Computed values

Formula & System & Theory & Remark & Initial-state chemical shift of the O 1s binding energy from its mean in the defect-free film [eV] & Initial-state oxygen 1s core-electron binding energy minus that of the same atom without the defect [eV] \\
\hline
amorphous In-Ga oxide (In:Ga = 3:1) & O atom (of a hydroxyl; neighbours Ga at 1.91 Å (which has 4 O), In at 2.23 Å (6 O); H at 0.995 Å; 1.0 Å from the defect) at interstitial H (charge -1; as a hydroxyl; nearest metals Ga at 2.3 Å, In at 2.7 Å, In at 2.8 Å, In at 2.9 Å and In at 3.1 Å) & r2SCAN & not checked against measurements; a learned potential made the glass; metals trap two of the electrons, and in HSE06 such forms are almost never as stable as charge +1; includes a lasting rearrangement of the glass; without the cell's charged background, about 0.2 eV higher per unit of positive charge; with the core hole its sign may differ & -0.08 & -0.65 \\
In-Ga-O in the amorphous phase (In:Ga at. ratio 2:1) & O atom (bonded to 3 In and 1 Ga; 2.62 Å from the defect) at an O vacancy (charge +2; the missing O was bonded to 2 In and 1 Ga; nearest metals In at 2.2 Å, In at 2.2 Å, Ga at 2.9 Å, In at 3.1 Å and Ga at 3.2 Å) & r2SCAN & not checked against measurements; a learned potential made the glass; without the cell's charged background, about 0.2 eV higher per unit of positive charge; with the core hole its sign may differ & 0.59 & 0.51 \\
amorphous In-Ga-Zn-O (In:Ga:Zn = 4:1:1) & O atom (bonded to 3 In; 2.47 Å from the defect) at an O vacancy (charge +2; the missing O was bonded to 3 In and 1 Ga; nearest metals Ga at 2.3 Å, In at 2.6 Å, In at 2.6 Å, In at 2.6 Å and Zn at 2.7 Å) & r2SCAN & not checked against measurements; a learned potential made the glass; without the cell's charged background, about 0.2 eV higher per unit of positive charge; with the core hole its sign may differ & 0.07 & 0.42 \\
amorphous In-Ga-Zn oxide (In:Ga:Zn = 2:1:3) & O atom (neighbours Ga at 1.85 Å (which has 4 O), Zn at 2.06 Å (4 O), Zn at 2.13 Å (4 O), In at 2.17 Å (6 O); 2.68 Å from the defect) at an O vacancy with one H 2.2 Å away (charge -1; as H on metal; the missing O was bonded to 1 Ga and 2 Zn; the metals nearest to the vacant site are In at 1.6 Å, In at 1.8 Å, Ga at 2.5 Å, Zn at 2.6 Å and Zn at 3.2 Å) & r2SCAN & not checked against measurements; a learned potential made the glass; the structure isn't a minimum in HSE06; metals trap two of the electrons, and in HSE06 such forms are almost never as stable as charge +1; includes a lasting rearrangement of the glass; without the cell's charged background, about 0.2 eV higher per unit of positive charge; with the core hole its sign may differ & 0.36 & 0.73 \\
amorphous Ga-Zn oxide (Ga:Zn = 5:1) & O atom (neighbours Ga at 1.84 Å (which has 4 O), Ga at 1.95 Å (4 O), Ga at 2.09 Å (4 O); 1.99 Å from the defect) at an O vacancy (charge +2; the missing O was bonded to 3 Ga; nearest metals Ga at 1.7 Å, Ga at 2.4 Å, Ga at 2.7 Å, Ga at 2.9 Å and Ga at 3.2 Å) & r2SCAN & not checked against measurements; a learned potential made the glass; without the cell's charged background, about 0.2 eV higher per unit of positive charge; with the core hole its sign may differ & 0.73 & 1.25 \\
Ga-Zn-O in the amorphous phase (Ga:Zn at. ratio 1:1) & O atom (bonded to 2 Ga and 1 Zn; 2.99 Å from the defect) at an O vacancy with one H 2.2 Å away (charge -1; as H on metal; the missing O was bonded to 1 Ga and 3 Zn; the metals nearest to the vacant site are Ga at 1.5 Å, Zn at 1.7 Å, Zn at 1.8 Å, Zn at 2.0 Å and Ga at 3.3 Å) & r2SCAN & not checked against measurements; a learned potential made the glass; metals trap two of the electrons; without the cell's charged background, about 0.2 eV higher per unit of positive charge; with the core hole its sign may differ & -0.08 & 0.02 \\
In-Zn-O in the amorphous phase (In:Zn at. ratio 1:2) & O atom (bonded to 4 Zn; 3.41 Å from the defect) at an O vacancy (charge 0; the missing O was bonded to 2 In and 2 Zn; nearest metals Zn at 1.7 Å, In at 2.1 Å, In at 2.1 Å, Zn at 2.7 Å and Zn at 3.3 Å) & r2SCAN & not checked against measurements; a learned potential made the glass; it may ionize in a larger cell; with the core hole its sign may differ & -0.18 & 0.00 \\
amorphous-phase InGaZnO4 & O atom (bonded to 1 In, 2 Ga and 1 Zn; 2.65 Å from the defect) at an O vacancy with one H 2.3 Å away (charge -1; as H on metal; the missing O was bonded to 3 In and 1 Ga; the metals nearest to the vacant site are In at 1.9 Å, In at 1.9 Å, Ga at 2.1 Å, In at 2.6 Å and Ga at 3.6 Å) & r2SCAN & not checked against measurements; a learned potential made the glass; it may ionize in a larger cell; metals trap two of the electrons, and in HSE06 such forms are almost never as stable as charge +1; without the cell's charged background, about 0.2 eV higher per unit of positive charge; with the core hole its sign may differ & 0.69 & 0.15 \\
In-Ga-O in the amorphous phase (In:Ga at. ratio 1:2) & O atom (bonded to 1 In and 2 Ga; to 1 In and 3 Ga without the defect; 2.80 Å from the defect) at an O vacancy with one H 3.6 Å away (charge -1; as H on metal; the missing O was bonded to 1 In and 2 Ga; the metals nearest to the vacant site are In at 1.5 Å, Ga at 1.7 Å, In at 2.5 Å, Ga at 3.0 Å and Ga at 3.3 Å) & r2SCAN & not checked against measurements; a learned potential made the glass; metals trap two of the electrons, and in HSE06 such forms are almost never as stable as charge +1; without the cell's charged background, about 0.2 eV higher per unit of positive charge; with the core hole its sign may differ & -0.04 & 0.05 \\
amorphous-phase Ga2O3 & O atom (bonded to 3 Ga; 2.31 Å from the defect) at an O vacancy (charge +2; the missing O was bonded to 3 Ga; nearest metals Ga at 2.3 Å, Ga at 2.3 Å, Ga at 2.5 Å, Ga at 3.1 Å and Ga at 3.1 Å) & r2SCAN & not checked against measurements; a learned potential made the glass; without the cell's charged background, about 0.2 eV higher per unit of positive charge; with the core hole its sign may differ & 0.30 & 1.03 \\
amorphous In-Ga-Zn-O (In:Ga:Zn = 1:3:2) & O atom (bonded to 2 Ga and 2 Zn; 2.51 Å from the defect) at an O vacancy (charge 0; the missing O was bonded to 1 In, 2 Ga and 1 Zn; nearest metals In at 1.6 Å, Ga at 2.0 Å, Zn at 2.1 Å, Ga at 2.2 Å and Zn at 3.6 Å) & r2SCAN & not checked against measurements; a learned potential made the glass; with the core hole its sign may differ & 0.43 & 0.42 \\
amorphous In-Ga-Zn-O (In:Ga:Zn = 2:3:1) & O atom (bonded to 1 In and 2 Ga; 3.92 Å from the defect) (the lower in shift of 2 such) at interstitial H (charge -1; as a hydroxyl; nearest metals Zn at 2.3 Å, Ga at 2.5 Å, In at 2.7 Å, In at 3.0 Å and Ga at 3.1 Å) & r2SCAN & not checked against measurements; a learned potential made the glass; it may ionize in a larger cell; metals trap two of the electrons, and in HSE06 such forms are almost never as stable as charge +1; includes a lasting rearrangement of the glass; without the cell's charged background, about 0.2 eV higher per unit of positive charge; with the core hole its sign may differ & -0.59 & -0.06 \\
amorphous In-Ga-Zn-O (In:Ga:Zn = 1:1:2) & O atom (bonded to 1 In and 2 Zn; 3.14 Å from the defect) at interstitial H (charge +1; as a hydroxyl; nearest metals Ga at 2.5 Å, In at 2.7 Å, Zn at 2.7 Å, Zn at 2.7 Å and Zn at 2.9 Å) & r2SCAN & not checked against measurements; a learned potential made the glass; without the cell's charged background, about 0.2 eV higher per unit of positive charge; with the core hole its sign may differ & -0.52 & 0.09 \\
In-Zn-O in the amorphous phase (In:Zn at. ratio 1:3) & O atom (bonded to 2 In and 2 Zn; 3.34 Å from the defect) at interstitial H (charge +1; as a hydroxyl; nearest metals Zn at 2.4 Å, In at 2.5 Å, Zn at 2.5 Å, In at 2.6 Å and Zn at 3.0 Å) & r2SCAN & not checked against measurements; a learned potential made the glass; without the cell's charged background, about 0.2 eV higher per unit of positive charge; with the core hole its sign may differ & 0.29 & 0.13 \\
amorphous In-Ga-Zn-O (In:Ga:Zn = 2:1:2) & O atom (bonded to 3 In; 3.17 Å from the defect) at an O vacancy holding two H (charge +2; as one H on metal and a hydroxyl; the missing O was bonded to 1 In, 1 Ga and 1 Zn; nearest metals Ga at 1.7 Å, In at 2.3 Å, Zn at 2.4 Å, In at 3.3 Å and Zn at 3.4 Å) & r2SCAN & not checked against measurements; a learned potential made the glass; without the cell's charged background, about 0.2 eV higher per unit of positive charge; with the core hole its sign may differ & 0.39 & 0.72 \\
Ga-Zn-O in the amorphous phase (Ga:Zn at. ratio 1:5) & O atom (bonded to 4 Zn; 3.52 Å from the defect) at an O vacancy holding one H (charge -1; as H on metal; the missing O was bonded to 4 Zn; nearest metals Zn at 1.6 Å, Zn at 1.8 Å, Zn at 1.8 Å, Zn at 2.5 Å and Zn at 3.4 Å) & r2SCAN & not checked against measurements; a learned potential made the glass; metals trap two of the electrons, and in HSE06 such forms are almost never as stable as charge +1; without the cell's charged background, about 0.2 eV higher per unit of positive charge; with the core hole its sign may differ & 0.14 & 0.00 \\
amorphous In-Ga-Zn-O (In:Ga:Zn = 3:1:1) & O atom (bonded to 3 In; 3.45 Å from the defect) at an O vacancy holding two H (charge 0; as two H on metals; the missing O was bonded to 4 In; nearest metals In at 2.1 Å, In at 2.2 Å, In at 2.4 Å, In at 2.6 Å and In at 3.8 Å) & r2SCAN & not checked against measurements; a learned potential made the glass; the structure isn't a minimum in HSE06; with the core hole its sign may differ & -0.20 & -0.14 \\
amorphous In-Ga oxide (In:Ga = 1:5) & O atom (bonded to 1 In and 2 Ga; 2.85 Å from the defect) at an O vacancy (charge 0; the missing O was bonded to 1 In and 2 Ga; nearest metals Ga at 1.5 Å, In at 1.8 Å, Ga at 2.3 Å, Ga at 3.2 Å and Ga at 3.4 Å) & r2SCAN & not checked against measurements; a learned potential made the glass; with the core hole its sign may differ & 0.59 & 0.04 \\
amorphous In-Ga oxide (In:Ga = 1:1) & O atom (bonded to 2 In and 2 Ga; 3.69 Å from the defect) at an O vacancy holding one H (charge -1; as H on metal; the missing O was bonded to 2 In and 2 Ga; nearest metals Ga at 1.9 Å, In at 2.1 Å, In at 2.2 Å, Ga at 2.3 Å and Ga at 3.6 Å) & r2SCAN & not checked against measurements; a learned potential made the glass; metals trap two of the electrons, and in HSE06 such forms are almost never as stable as charge +1; without the cell's charged background, about 0.2 eV higher per unit of positive charge; with the core hole its sign may differ & -0.21 & -0.11 \\
amorphous In-Ga-Zn-O (In:Ga:Zn = 1:4:1) & O atom (bonded to 2 In and 1 Ga; to 2 In and 2 Ga without the defect; 2.90 Å from the defect) at an O vacancy (charge +2; the missing O was bonded to 1 In, 2 Ga and 1 Zn; nearest metals In at 2.4 Å, Ga at 2.5 Å, Zn at 2.7 Å, Ga at 2.8 Å and Zn at 3.2 Å) & r2SCAN & not checked against measurements; a learned potential made the glass; includes a lasting rearrangement of the glass; without the cell's charged background, about 0.2 eV higher per unit of positive charge; with the core hole its sign may differ & 0.02 & -0.05 \\
amorphous In-Ga-Zn oxide (In:Ga:Zn = 3:1:2) & O atom (bonded to 1 In, 1 Ga and 1 Zn; 3.78 Å from the defect) at an O vacancy (charge 0; the missing O was bonded to 3 In; nearest metals In at 1.9 Å, In at 1.9 Å, In at 2.3 Å, Zn at 3.5 Å and Zn at 3.5 Å) & r2SCAN & not checked against measurements; a learned potential made the glass; with the core hole its sign may differ & 0.23 & 0.03 \\
amorphous In-Ga-Zn-O (In:Ga:Zn = 1:3:6) & O atom (bonded to 1 In and 2 Zn; 2.87 Å from the defect) at an O vacancy holding one H (charge +1; as H on metal; the missing O was bonded to 4 Zn; nearest metals Zn at 1.8 Å, Zn at 2.1 Å, Zn at 2.7 Å, Zn at 2.8 Å and Ga at 3.5 Å) & r2SCAN & not checked against measurements; a learned potential made the glass; without the cell's charged background, about 0.2 eV higher per unit of positive charge; with the core hole its sign may differ & -0.57 & 0.09 \\
amorphous In-Ga-Zn oxide (In:Ga:Zn = 3:2:1) & O atom (bonded to 1 In, 1 Ga and 2 Zn; 3.09 Å from the defect) at an O vacancy (charge 0; the missing O was bonded to 3 In and 1 Zn; nearest metals In at 1.9 Å, Zn at 1.9 Å, In at 2.1 Å, In at 3.2 Å and Zn at 3.5 Å) & r2SCAN & not checked against measurements; a learned potential made the glass; it may ionize in a larger cell; with the core hole its sign may differ & 0.53 & 0.10 \\
amorphous In-Zn oxide (In:Zn = 1:1) & O atom (of a hydroxyl; neighbours In at 2.16 Å (which has 6 O), In at 2.22 Å (5 O); H at 0.978 Å; 0.98 Å from the defect) at interstitial H (charge -1; as a hydroxyl; nearest metals Zn at 2.5 Å, In at 2.6 Å, In at 2.8 Å, Zn at 2.8 Å and In at 3.5 Å) & r2SCAN & not checked against measurements; a learned potential made the glass; it may ionize in a larger cell; metals trap two of the electrons, and in HSE06 such forms are almost never as stable as charge +1; includes a lasting rearrangement of the glass; without the cell's charged background, about 0.2 eV higher per unit of positive charge; with the core hole its sign may differ & 0.45 & 0.38 \\